Task: estimate the SevenNet-l3i5 (machine-learned potential) result for Cd6Au (R-3).
Answer: bulk modulus 48 GPa

Task: estimate the EAM (force field) result for Fe3CoPt4 (P4/mmm).
Answer: bulk modulus 218 GPa

Q: What does MACE-MPA-0 (machine-learned potential) give for Pr2HfN2S2 (I4/mmm)?
A: The bulk modulus is 106 GPa.

Q: What does DFT (PBEsol) give for Al2MoO6 (P-31m)?
A: The bulk modulus is 249 GPa.